Simulation summary

BaCu2 (P6/mmm); MACE-MPA-0 (machine-learned potential); formation energy: -0.02 eV per atom